We ran MACE-MPA-0 (machine-learned potential) on L10 FePd [P4/mmm] and found that its elastic constant C44 is 96.05 GPa.
When intermetallic MnRuCo2Sn2 [P-3m1] is calculated with PET-OMat-S (machine-learned potential), the elastic constant C44 is 56.59 GPa.
We ran MACE-MPA-0 (machine-learned potential) on AgNiAl3 [R3m] and found that its elastic constant C44 is 33.98 GPa, its Poisson's ratio (Hill average) is 0.349, its longitudinal speed of sound in a polycrystal is 5.062 km/s, its transverse speed of sound in a polycrystal is 2.435 km/s and its elastic Debye temperature is 327.9 K.
When Al2NP [P3m1] is calculated with LDA, the elastic constant C44 is 54.36 GPa.
When Ga5InP6 (gallium indium phosphide) [P3m1] is calculated with GFN1-xTB (tight binding), the elastic constant C44 is 32.35 GPa, the Poisson's ratio (Hill average) is 0.288, the Vickers hardness (empirical estimate) is 5.295 GPa, the longitudinal speed of sound in a polycrystal is 5.479 km/s, the transverse speed of sound in a polycrystal is 2.990 km/s and the elastic Debye temperature is 349.6 K.
When YAlN2 (yttrium aluminum nitride) [P3m1] is calculated with MACE-MPA-0 (machine-learned potential), the elastic constant C44 is 11.31 GPa, the Poisson's ratio (Hill average) is 0.409, the longitudinal speed of sound in a polycrystal is 6.256 km/s, the transverse speed of sound in a polycrystal is 2.450 km/s and the elastic Debye temperature is 339.9 K.
We ran LDA on In3PAsSb [P3m1] (remark: doubtful) and found that its elastic constant C44 is 23.28 GPa, its Poisson's ratio (Hill average) is 0.311, its Vickers hardness (empirical estimate) is 3.709 GPa, its longitudinal speed of sound in a polycrystal is 4.023 km/s, its transverse speed of sound in a polycrystal is 2.108 km/s and its elastic Debye temperature is 229.4 K.
We ran vdW-DF on Mg2AsCl [R3m] and found that its elastic constant C44 is 10.06 GPa and its Poisson's ratio (Hill average) is 0.337.
When TaMoRu3Co3 [P4mm] is calculated with MACE-MPA-0 (machine-learned potential), the elastic constant C44 is 150.6 GPa, the Poisson's ratio (Hill average) is 0.297, the longitudinal speed of sound in a polycrystal is 5.879 km/s, the transverse speed of sound in a polycrystal is 3.159 km/s and the elastic Debye temperature is 442.5 K.
We ran rigid-ion Morse (force field) on Zn4SnSiO8 [I-4] and found that its elastic constant C44 is 48.90 GPa, its Poisson's ratio (Hill average) is 0.375, its longitudinal speed of sound in a polycrystal is 5.668 km/s, its transverse speed of sound in a polycrystal is 2.537 km/s and its elastic Debye temperature is 368.4 K.
When Ti [Fm-3m] is calculated with GGA-PBE, the elastic constant C44 is 57.91 GPa.
When BaFe2ZrO6 (barium iron zirconium oxide) [R3] is calculated with SevenNet-0 (machine-learned potential), the elastic constant C44 is 39.53 GPa, the Poisson's ratio (Hill average) is 0.311, the longitudinal speed of sound in a polycrystal is 5.814 km/s, the transverse speed of sound in a polycrystal is 3.044 km/s and the elastic Debye temperature is 431.9 K.